When orthorhombic Hg$_2$InRbTe$_4$ (010) (space group I222) (8.8 Å film) is calculated with mTASK, the valence band maximum below the vacuum level is 5.8 eV.
When a two-dimensional crystal of indium(III) chloride is calculated with HSE03, the valence band maximum below the vacuum level is 9.0 eV.
When the neutral point defect V$_{Se}$ (site 6 of 6) in a sheet of BiSb$_2$ScSe$_6$ (20-atom cell) is calculated with mTASK (remark: doubtful), the valence band maximum below the vacuum level is 4.9 eV.
We ran DFT (r2SCAN) on monoclinic In$_6$PSb$_5$ (100) (space group C2) (20.4 Å film) and found that its valence band maximum below the vacuum level is 4.8 eV.
When cubic lithium hexafluorophosphate (110) (space group Fm$\bar{3}$m) (12.9 Å film) is calculated with EV93, the valence band maximum below the vacuum level is 8.8 eV.
When a two-dimensional crystal of monoclinic AuNbS$_3$ (space group P2$_1$/m) (2 layers) is calculated with r2SCAN+D3(BJ), the valence band maximum below the vacuum level is 5.8 eV.
When the point defect S$_{O}$ (site 2 of 2) in a sheet of scandium oxyiodide (1 in 8) is calculated with hybrid DFT (HSE06) (remark: doubtful), the valence band maximum below the vacuum level is 6.5 eV.
We ran DFT (PBEsol) on orthorhombic Al$_3$AsGa$_2$P$_4$ (010) (space group Imm2) (5.8 Å film) and found that its valence band maximum below the vacuum level is 5.5 eV.
When the (110) surface of InP (F-43m) is measured, the ionisation energy is 5.69 eV (zincblende, (110) face, 300 K, photoemission). When the (110) surface of zinc-blende InP (space group F-43m) (10.4 Å film) is calculated with DFT (PBEsol), the valence band maximum below the vacuum level is 5.2 eV.
When hexagonal N$_2$WZn (11$\bar{2}$0) (space group P6$_3$/mmc) (4.3 Å film) is calculated with hybrid DFT (HSE06), the valence band maximum below the vacuum level is 4.4 eV.
When rhombohedral AsCdInS (11$\bar{2}$0) (space group R3m) (12.7 Å film) is calculated with r2SCAN+SOC, the valence band maximum below the vacuum level is 5.5 eV.
We ran rVV10 on a two-dimensional crystal of monoclinic I$_4$LiSc (space group C2/m) (2 layers) and found that its valence band maximum below the vacuum level is 6.2 eV.
We ran DFT (r2SCAN) on tetragonal Li$_2$MgO$_4$Ti (100) (space group I$\bar{4}$m2) (4.0 Å film) and found that its valence band maximum below the vacuum level is 6.0 eV.
We ran WC on monoclinic As$_2$Ga$_2$InSb (010) (space group Cm) (4.2 Å film) and found that its valence band maximum below the vacuum level is 5.0 eV.
When trigonal CdCl$_6$SbTl (11$\bar{2}$0) (space group P312) (6.8 Å film) is calculated with HSEsol, the valence band maximum below the vacuum level is 7.8 eV.
When the (110) surface of InCu3O2 (space group Cmce) (6.9 Å film) is calculated with HSEsol, the valence band maximum below the vacuum level is 5.1 eV.
We ran DFT (PBEsol) on trigonal Cl$_6$IrMgRb (11$\bar{2}$0) (space group P312) (6.3 Å film) and found that its valence band maximum below the vacuum level is 6.2 eV.
We ran hybrid DFT (HSE06) on tetragonal CrGeO$_4$ (110) (space group I4$_1$md) (8.8 Å film) and found that its valence band maximum below the vacuum level is 8.5 eV.
We ran DFT (r2SCAN) on the (110) surface of CuMoO4 (space group Cmcm) (4.8 Å film) and found that its valence band maximum below the vacuum level is 7.8 eV.
We ran optPBE-vdW on orthorhombic N$_2$OTaY (100) (space group Pnma) (11.4 Å film) and found that its valence band maximum below the vacuum level is 5.7 eV.
When trigonal Pb$_2$SSnTe$_2$ (11$\bar{2}$0) (space group P3m1) (4.4 Å film) is calculated with HISS, the valence band maximum below the vacuum level is 5.3 eV.
We ran HSE12 on cubic AuBiCa$_2$ (110) (space group Fm$\bar{3}$m) (10.6 Å film) and found that its valence band maximum below the vacuum level is 3.4 eV.
We ran OFR2 on monoclinic GaPtS (100) (space group P2$_1$) (11.0 Å film) and found that its valence band maximum below the vacuum level is 5.1 eV.
When a two-dimensional crystal of CaI$_6$Sr$_2$ is calculated with DFT (r2SCAN), the valence band maximum below the vacuum level is 7.2 eV.